When Sr2Pt2Al3GaSi2 [C2] is calculated with DFT (r2SCAN), the enthalpy of formation is -0.81 eV per atom.

We ran r²SCAN+SOC on tetragonal Pt<sub>5</sub>Au [P4/mmm] (remark: doubtful: it includes the strain energy of another functional's geometry) and found that its enthalpy of formation is 0.03 eV per atom.

When ZrV5Ir2 [P-4m2] is calculated with AM05 (remark: doubtful: it includes the strain energy of another functional's geometry), the enthalpy of formation is -0.39 eV per atom.

We ran PET-MAD-S 1.6 (machine-learned potential) on SnCd2HgSe4 [I-4] and found that its enthalpy of formation is -0.45 eV per atom.

When LaAgW2O8 [I-4] is calculated with DFT (PBEsol), the enthalpy of formation is -2.27 eV per atom.

When trigonal Cs<sub>2</sub>NaMnH<sub>6</sub> [P-3m1] is calculated with hybrid DFT (HSE06), the enthalpy of formation is -0.15 eV per atom.

We ran PET-OMat-S (machine-learned potential) on BaNiGe2 [R-3m] and found that its enthalpy of formation is -0.47 eV per atom.

We ran DFT-LDA on tetragonal Ti<sub>5</sub>Rh<sub>4</sub>Pd [P4/mmm] (remark: doubtful: it includes the strain energy of another functional's geometry) and found that its enthalpy of formation is -0.71 eV per atom.

We ran PBEsol+D3 on tetragonal ordered In<sub>0.8</sub>Ga<sub>0.2</sub>As [I-4] (remark: doubtful: it includes the strain energy of another functional's geometry) and found that its enthalpy of formation is -0.22 eV per atom.

We ran DFT (r2SCAN) on a sheet of CoTeBr [Pmmn] (1 layer) (remark: doubtful: it includes the strain energy of another functional's geometry) and found that its enthalpy of formation is -0.34 eV per atom.

When VRuCoGa [P4mm] is calculated with rev-vdW-DF2 (remark: doubtful: it includes the strain energy of another functional's geometry), the enthalpy of formation is -0.30 eV per atom.

We ran r²SCAN+SOC on Y4PtZn2Al [R-3m] (remark: doubtful: it includes the strain energy of another functional's geometry) and found that its enthalpy of formation is -0.66 eV per atom.

We ran DFT (r2SCAN) on orthorhombic YNi<sub>3</sub>AlTl [Imma] and found that its enthalpy of formation is -0.30 eV per atom.

When monoclinic Na<sub>2</sub>YScSe<sub>4</sub> [P2/m] is calculated with DFT (r2SCAN), the enthalpy of formation is -1.92 eV per atom.

When trigonal PtAg<sub>2</sub> [P-3m1] is calculated with hybrid DFT (HSE06) (remark: doubtful: it includes the strain energy of another functional's geometry), the enthalpy of formation is -0.05 eV per atom.

When C14 Laves phase TiCr<sub>2</sub> is calculated with hybrid DFT (HSE06) (remark: doubtful: it includes the strain energy of another functional's geometry), the enthalpy of formation is 0.65 eV per atom.